DFT results

With r2SCAN+rVV10, we obtain for α-PbO2-type TiO2 with 2 W for Ti and 1 Ti vacancy in 8 formula units (lowest-energy configuration found, zero stress, space group P1) (remark: not checked against measurements; the α-PbO2-type cell's phonons weren't tested) a mean bond length of W of 1.876 Å, an effective coordination number of W of 5.2, a mean bond length of Ti of 1.931 Å and an effective coordination number of Ti of 5.2.